First-principles data

formula; space group; system; method; result
Ca2Cu2BiAs; P-6m2, no. 187; -; r²SCAN; "calculated density 6.065 g/cm3; average nearest-neighbor distance 2.741 angstrom; a-axis length 4.374 angstrom; lattice parameter c 8.118 angstrom; Bi-site bond length averaged over the 3 nearest neighbours 2.525 angstrom"
TiMoSi2; C2/m, no. 12; -; r²SCAN; "calculated density 5.785 g/cm3; average nearest-neighbor distance 2.536 angstrom; a-axis length 5.580 angstrom; unit-cell edge length b 7.384 angstrom; lattice parameter c 2.876 angstrom; conventional unit cell angle β 104.3 °"
Bi3ScSe3Te3; R3m, no. 160; -; r²SCAN+D3(BJ); "calculated density 6.976 g/cm3; average nearest-neighbor distance 2.925 angstrom; a-axis length 4.199 angstrom; lattice parameter c 60.40 angstrom; Sc-site bond length averaged over the 6 nearest neighbours 2.944 angstrom"
SrAgIrGe2; I-4m2, no. 119; -; PBEsol; "calculated density 9.004 g/cm3; average nearest-neighbor distance 2.689 angstrom; a-axis length 4.313 angstrom; lattice parameter c 10.56 angstrom; Ag-site bond length averaged over the 4 nearest neighbours 2.531 angstrom"
Ba2CuAl2; R-3m, no. 166; -; r²SCAN; "calculated density 3.954 g/cm3; average nearest-neighbor distance 2.899 angstrom; a-axis length 4.276 angstrom; lattice parameter c 31.21 angstrom; Cu-site bond length averaged over the 6 nearest neighbours 2.544 angstrom"
RuRh2Al4; Cmmm, no. 65; -; r²SCAN; "calculated density 6.710 g/cm3; average nearest-neighbor distance 2.547 angstrom; a-axis length 5.784 angstrom; unit-cell edge length b 8.396 angstrom; lattice parameter c 4.228 angstrom; Ru-site bond length averaged over the 12 nearest neighbours 2.700 angstrom"
Ti6Mn3TlCd2; Cmmm, no. 65; -; r²SCAN; "calculated density 7.657 g/cm3; average nearest-neighbor distance 2.656 angstrom; a-axis length 4.305 angstrom; unit-cell edge length b 12.93 angstrom; lattice parameter c 6.866 angstrom; Cd-site bond length averaged over the 12 nearest neighbours 2.987 angstrom"
TiHfW2N4; Pmm2; -; r²SCAN; "calculated density 12.92 g/cm3; average nearest-neighbor distance 2.177 angstrom; a-axis length 2.839 angstrom; unit-cell edge length b 2.925 angstrom; lattice parameter c 10.06 angstrom; Hf-site bond length averaged over the 6 nearest neighbours 2.239 angstrom"
HgIn2SnI4; C2/m, no. 12; -; r²SCAN; "calculated density 5.687 g/cm3; average nearest-neighbor distance 3.237 angstrom; a-axis length 14.22 angstrom; unit-cell edge length b 4.680 angstrom; lattice parameter c 10.10 angstrom; conventional unit cell angle β 113.4 °"
K2NaIrH6; Fm-3m; -0.8% biaxial strain in the (110) plane; r²SCAN; "calculated density 3.901 g/cm3; average nearest-neighbor distance 1.972 angstrom; minimum distance from Ir to its nearest neighbors 1.680 angstrom; distance from Ir to its farthest first-shell neighbor 1.681 angstrom; out-of-plane strain normal to (110) 0.414 %"
Rb2HI; P4/mmm; -; r²SCAN; "calculated density 2.818 g/cm3; average nearest-neighbor distance 3.530 angstrom; I–neighbour distance averaged over the 6 closest atoms 3.531 angstrom; H–neighbour distance averaged over the 6 closest atoms 3.531 angstrom"
La6AsP3Se2; C2; -; r²SCAN; "calculated density 5.654 g/cm3; average nearest-neighbor distance 3.005 angstrom; a-axis length 7.465 angstrom; unit-cell edge length b 12.97 angstrom; lattice parameter c 7.461 angstrom; conventional unit cell angle β 109.5 °"
Cu2In; I4/mmm, no. 139; -; r²SCAN; "calculated density 9.086 g/cm3; average nearest-neighbor distance 2.604 angstrom; a-axis length 3.189 angstrom; lattice parameter c 8.694 angstrom; shortest Cu nearest-neighbor distance 2.532 angstrom"
Mg2Y3Sn; P-3m1; -; r²SCAN; "calculated density 4.490 g/cm3; average nearest-neighbor distance 3.188 angstrom; a-axis length 5.323 angstrom; lattice parameter c 6.543 angstrom; Sn-site bond length averaged over the 8 nearest neighbours 3.251 angstrom"
NaInTe2; I-42d, no. 122; -; r²SCAN; "calculated density 4.253 g/cm3; average nearest-neighbor distance 2.878 angstrom; a-axis length 7.218 angstrom; lattice parameter c 11.78 angstrom; Na-site bond length averaged over the 4 nearest neighbours 3.103 angstrom"
AlGaN2; P3m1; 2 + 2 superlattice; r²SCAN; "calculated density 4.753 g/cm3; average nearest-neighbor distance 1.909 angstrom; a-axis length 3.144 angstrom; lattice parameter c 10.18 angstrom; Al–neighbour distance averaged over the 4 closest atoms 1.903 angstrom; Ga–neighbour distance averaged over the 4 closest atoms 1.937 angstrom"